- HfO₂(001) [#61], 15.1 Å slab: HSE06@PBE computed band gap 5.09 eV [lab value: bulk HfO2 (phase not stated): band gap = 5.5 eV (bulk)]